First-principles data

AlCu4Ga3O8 (No. 12) by PBEsol → enthalpy of mixing ΔH_mix from the P63/mmc end members CuAlO2 and CuGaO2 5.849 meV per atom